DFT results

[r2SCAN+D3(BJ)] C14H16As2S6 in P-1, at 4 GPa: mass per unit volume = 2.330 g/cm3, average nearest-neighbor distance ⟨dNN⟩ = 1.292 Å, average first-shell bond length around the As site = 1.498 Å
[HSE06 hybrid DFT] Pb4SSeTe2 in P2/m: mass per unit volume = 7.979 g/cm3, average nearest-neighbor distance ⟨dNN⟩ = 3.091 Å
[GGA-PBEsol] Mn4Fe3Ni in I4/mmm: mass per unit volume = 8.478 g/cm3, average nearest-neighbor distance ⟨dNN⟩ = 2.410 Å, unit-cell edge length a = 3.954 Å, lattice parameter c = 11.18 Å, average of the 8 shortest interatomic distances from the Fe site = 2.416 Å
[r2SCAN meta-GGA] SrCa2Tl4O9 in R32: mass per unit volume = 7.594 g/cm3, average nearest-neighbor distance ⟨dNN⟩ = 2.257 Å, unit-cell edge length a = 5.850 Å, lattice parameter c = 25.00 Å, average of the 6 shortest interatomic distances from the Tl site = 2.297 Å
[GGA-PBEsol] Cu2 Ir2 Pt3 in R3m, No. 160: mass per unit volume = 18.82 g/cm3, average nearest-neighbor distance ⟨dNN⟩ = 2.620 Å, unit-cell edge length a = 2.718 Å, lattice parameter c = 45.39 Å, average of the 12 shortest interatomic distances from the Ir site = 2.707 Å
[r2SCAN meta-GGA] Li2 Si1 Sr1 Te4 in I222, No. 23: mass per unit volume = 4.386 g/cm3, average nearest-neighbor distance ⟨dNN⟩ = 2.713 Å, unit-cell edge length a = 7.479 Å, lattice constant b = 7.479 Å, lattice parameter c = 8.664 Å, average of the 5 shortest interatomic distances from the Li site = 3.108 Å
[r2SCAN meta-GGA] C1 Cu1 N1 Te1 in P63mc, No. 186: mass per unit volume = 3.876 g/cm3, average nearest-neighbor distance ⟨dNN⟩ = 1.570 Å, unit-cell edge length a = 4.305 Å, lattice parameter c = 11.59 Å, average first-shell bond length around the Te site = 2.046 Å
[GGA-PBEsol] Ag2 V1 in Cmcm, No. 63: mass per unit volume = 9.254 g/cm3, lattice constant b = 4.930 Å, lattice parameter c = 4.647 Å
[r2SCAN meta-GGA] Co2 Fe3 Mn6 Ni1 in Cc, No. 9: mass per unit volume = 9.190 g/cm3, average nearest-neighbor distance ⟨dNN⟩ = 2.381 Å, unit-cell edge length a = 8.905 Å, lattice constant b = 7.302 Å, lattice parameter c = 8.534 Å, lattice parameter β (conventional cell) = 118.7 °
[rVV10] Al1 In1 Se2 Te1 in Cm, No. 8: mass per unit volume = 4.910 g/cm3, average nearest-neighbor distance ⟨dNN⟩ = 2.541 Å, unit-cell edge length a = 21.05 Å, lattice constant b = 4.111 Å, lattice parameter c = 6.679 Å, lattice parameter β (conventional cell) = 90.05 °
[GGA-PBEsol] Ag2 F6 Pt1 in P-3m1, No. 164: mass per unit volume = 7.662 g/cm3, average nearest-neighbor distance ⟨dNN⟩ = 2.083 Å, unit-cell edge length a = 5.650 Å, lattice parameter c = 4.113 Å, average of the 12 shortest interatomic distances from the Ag site = 2.708 Å
[r2SCAN meta-GGA] Al2 In1 N5 Sc2 in P-1, No. 2: mass per unit volume = 5.172 g/cm3, average nearest-neighbor distance ⟨dNN⟩ = 2.092 Å, unit-cell edge length a = 5.323 Å, lattice constant b = 5.415 Å, lattice parameter c = 8.134 Å, average of the 6 shortest interatomic distances from the Al site = 2.128 Å
[r2SCAN meta-GGA] Sr2AgBi in Fm-3m: mass per unit volume = 6.302 g/cm3, average nearest-neighbor distance ⟨dNN⟩ = 3.479 Å, unit-cell edge length a = 8.035 Å, minimum nearest-neighbour distance for Bi = 3.479 Å
[GGA-PBEsol] Ge3 Ni1 S4 in Pmmm, No. 47: mass per unit volume = 4.985 g/cm3, average nearest-neighbor distance ⟨dNN⟩ = 2.493 Å, unit-cell edge length a = 3.612 Å, lattice constant b = 5.149 Å, lattice parameter c = 7.250 Å, average of the 6 shortest interatomic distances from the Ni site = 2.463 Å
[r2SCAN meta-GGA] AuPd2InSn4 in P-3m1: mass per unit volume = 9.139 g/cm3, average nearest-neighbor distance ⟨dNN⟩ = 2.755 Å, unit-cell edge length a = 4.357 Å, lattice parameter c = 11.04 Å, average of the 8 shortest interatomic distances from the Pd site = 2.769 Å
[r2SCAN meta-GGA] P2 Pt10 Ti1 Zr1 in I4/mmm, No. 139: mass per unit volume = 16.38 g/cm3, average nearest-neighbor distance ⟨dNN⟩ = 2.558 Å, unit-cell edge length a = 5.617 Å, lattice parameter c = 13.83 Å, average of the 12 shortest interatomic distances from the Zr site = 2.829 Å